First-principles data

When SnMgO2 [P21/m] (-0.5% biaxial strain in the (001) plane) is calculated with PET-OMAD-S (machine-learned potential), the strain energy is 0.132 meV atom⁻¹ and the mean biaxial stress (tension positive) is -0.208 GPa.

We ran mBJ on GeSiO₄ [P2₁/c] (-1% uniaxial strain along [100]) and found that its theoretical E_gap is 4.58 eV.

When InAg₂Sb [P4/mmm] is calculated with r2SCAN meta-GGA, the electronic density of states near the Fermi level (within about 0.2 eV) is 0.340 states/eV per atom and the Fermi velocity averaged over the Fermi surface is 10.10 10⁵ m/s.

We ran DFT (PBEsol) on B2 RhMn (+2% biaxial strain in the (001) plane, other dimensions held) and found that its magnetization M is 2.04 μ_B/atom.

We ran r2SCAN meta-GGA on CaSrTi2O6 [P4/mmm] (at 1.5 GPa) and found that its cell volume per atom is 11.6 Å³/atom.

When TaAlBa₂O₆ [P4/mmm] is calculated with DFT (PBE), the E_f is -2.98 eV atom⁻¹.

We ran r2SCAN meta-GGA on SnSc₂CdO₆ [P6̄m2] (at 9 GPa) and found that its cell volume per atom is 12.4 Å³/atom.

We ran DFT-LDA on NaVS2 [P-3m1] and found that its electronic density of states near the Fermi level (within about 0.2 eV) is 1.112 states/eV per atom, its Fermi velocity averaged over the Fermi surface is 0.851 10⁵ m/s, its near-EF spin polarization is 92.77 % and its maximum site-projected spin moment is 1.746 μ_B.